DFT results

crystal  case  theory  remark  result
GaN  B_Ga–B_Ga, charge +1, C1 symmetry, local vibrational mode: the 7th highest of 13 found about its light atoms, in a phonon gap  r²SCAN  its lab check passed, but had no case like this; further local modes may be missing  Δω_harm (¹¹B → ¹⁰B, both defect B atoms) 3.4 1/cm
fluorinated monoclinic HfO₂(1̄11) surface (18.3 F/nm²)  C atom (bonded to H, N and 2 C; one of 2 alike) of intact adsorbed SiH3(NiPr2), coverage 0.76 × 10¹⁴ cm⁻²  PBEsol ΔSCF on r2SCAN+rVV10 geometries  its lab check passed, but had no case like this; the surface is metastable, as it has a lower form; a bond of the surface opens  binding energy Eb of the carbon 1s level with respect to the vacuum level of the surface without adsorbates (calibrated to one measured line) 291.42 eV